First-principles data

* MoW2Si6(001) surface in C222, #21, 19.8-Å-thick slab: SevenNet-l3i5 (machine-learned potential) surface energy 1.4 J/m2
* K2S3(100) surface in Cmc2_1, #36, 10.7-Å-thick slab: SevenNet-l3i5 (machine-learned potential) surface energy 0.2 J/m2
* CdSe in Fm-3m, (001) surface, 8.6 Å film: DFT-PBEsol (remark: doubtful: it includes the strain energy of another functional's geometry) surface energy 0.4 J/m2
* Si5C2Ge3(100) surface in I-4m2, #119, 7.2-Å-thick slab: vdW-DF-cx (remark: doubtful: it includes the strain energy of another functional's geometry) surface energy 1.3 J/m2